Formula, Space group, Theory, Result
MgNiRuP2, "I-4m2, no. 119", r²SCAN, resistivity times mean free path along worst axis 31.6 ×10⁻¹⁶ Ω m²
ordered KI0.2Br0.8, "I4/mmm, no. 139", r2SCAN+rVV10 shifted to the HSE06 gap, onset of direct absorption at 1 per μm 5.39 eV; calculated onset above band gap 0.26 eV; onset of direct absorption at 10 per μm 6.17 eV; direct absorption at 589 nm 0.00 per μm; efficiency of an ideal solar cell 0.5 μm thick by direct absorption 0.0 %